Computed values

r2SCAN-L predicts that Hf substituting for Sc in ScAu in Pm-3m (1 in 16) (remark: doubtful: it includes the strain energy of another functional's geometry) has an energy of substitution of 0.86 eV.
rVV10 predicts that a sheet of ScBiSb2Se6 in Cm (1 layer) has a reciprocal of the direction-averaged inverse hole effective mass of 0.941 mₑ.
rMS-RPBEl predicts that the (110) surface of BaSrCdPBi in Cmc2_1, No. 36 (13.3-Å-thick slab) has a conduction band minimum below the vacuum level of 1.83 eV.
PBEsol gives Li2CaBr4 in C2/m, No. 12 a lattice constant a of 13.71 Å, a unit-cell edge length b of 4.269 Å, a c lattice constant of 6.919 Å, a theoretical density of 3.192 g cm⁻³, an average distance from each atom to its closest neighbor of 2.571 Å and a conventional unit cell angle β of 106.3 deg.
HSEsol predicts that the (110) surface of Ca5Mg4Y in P4/mmm, No. 123 (5.5-Å-thick slab) (remark: doubtful: it includes the strain energy of another functional's geometry) has a surface energy of 0.55 J/m2.
r²SCAN gives N_O in Cs2TeO2F4 in C2/m, No. 12 (1-in-8 replacement) a M_tot per cell of 1 μ_B and a maximum local spin moment of 0.728 μ_B.
HISS gives the (11-20) surface of InSiO3 in P-31m (4.8 Å film) a calculated smallest direct gap of 4.510 eV.
r²SCAN predicts that Nb7B6S in P-1, No. 2 (pair in the far arrangement) has a D(E) averaged from about 0.4 eV below to about 0.4 eV above EF of 0.363 states/eV per atom.